Calculated properties

1. Sc3AuIn2 (P4/mmm): PBEsol V/N 20.8 Å³ per atom
2. AlGa₂In₃Sb₆ (C222, No. 21): PBEsol GH 24.42 GPa, aggregate Young's modulus Y (VRH) 62.39 GPa, Hill-averaged Poisson ratio 0.277, empirical-model Hv 3.687 GPa, longitudinal sound velocity vl (polycrystalline) 3.819 km s⁻¹, shear sound speed (polycrystalline) 2.120 km s⁻¹
3. RuLiBr₄ (I4̄, No. 82): AM05 (remark: doubtful: a missing or small moment may come from starting with too little spin, or none) magnetic moment per atom 0.17 Bohr magnetons per atom
4. FeLiO₂ (C2/m, No. 12): PBEsol+DMFT long-time d-shell moment in the paramagnet (maximum over sites) 4.711 μB, maximum instantaneous local moment of a d shell 4.737 μB
5. ZnFe₂Ti₃ (P4/mmm, No. 123), at a pressure of 7.5 GPa: HSE06 lowest zone-center optical phonon frequency (negative if imaginary) 125.4 cm-1
6. Zn₃MgS₂Se₂ (Cmm2, No. 35): PBEsol lowest zone-center optical phonon frequency (negative if imaginary) 72.90 cm-1, ⟨ε∞⟩ 6.105, zero-frequency electronic refractive index (directional average) 2.471
7. MgAs₂O₆ (P3̄1m, No. 162), under uniaxial strain of -1.6% in the [112̄0] direction: TPSS strain-induced change in total energy 2.518 meV atom⁻¹, stress along the uniaxial loading direction (positive for tension) -4.626 GPa
8. SnTiO₄ (I4̄m2, No. 119), biaxial ε∥ = +3%, (001) plane: mBEEF strain-induced change in total energy 17.76 meV atom⁻¹, mean in-plane stress (negative in compression) 7.766 GPa
9. Ag2ZnPbS4 (I-4): HSE06 theoretical Eg 0.80 eV
10. Zr₂SiGeO₈ (I4̄m2, No. 119): PET-OMAD-S (machine-learned potential) shear sound speed (polycrystalline) 4.214 km s⁻¹, Debye temperature (elastic) 625.1 K
11. AlNbO4 (P21212): MS1 formation energy -2.88 eV atom⁻¹
12. BeCsAs (P6₃/mmc, No. 194): PBEsol B0 39 GPa
13. ordered Sr₀.₅Ca₁.₅Zn (P4mm, No. 99): r2SCAN near-Fermi-level density of states (DOS, window half-width ≈ 0.2 eV) 0.779 states/eV per atom, GH 15.81 GPa, aggregate Young's modulus Y (VRH) 38.90 GPa, C11 48.99 GPa, C12 9.74 GPa, C13 16.12 GPa
14. Al₃Hf (Pm3̄m, No. 221), at a pressure of 12 GPa: HISS lowest zone-center optical phonon frequency (negative if imaginary) 240.7 cm-1
15. Al₃Cu₃Se₄S₂ (Cm, No. 8): PBEsol GH 22.97 GPa, aggregate Young's modulus Y (VRH) 62.27 GPa, maximum zone-centre phonon frequency ω_max of the modelled cell 483.1 cm-1, enthalpy of mixing ΔH_mix from the P3m1 end members CuAlSe₂ and CuAlS₂ 2.071 meV atom⁻¹, Hill-averaged Poisson ratio 0.356, longitudinal sound velocity vl (polycrystalline) 4.811 km s⁻¹
16. PtNi (R3̄m, No. 166): r2SCAN (remark: without LO-TO splitting) highest Γ-point phonon frequency 232 cm-1